{"compound": "gas-phase reaction SnMe3(OtBu) → SnMe2(OtBu) + Me", "method": "ωB97M-V//PBE0-D3(BJ)", "bond dissociation enthalpy at 298 K [kJ/mol]": 289.2, "Gibbs energy of reaction at 298 K and 1 bar [kJ/mol]": 241, "Gibbs energy of reaction at 500 K and 1 bar [kJ/mol]": 208, "Gibbs energy of reaction at 700 K and 1 bar [kJ/mol]": 175}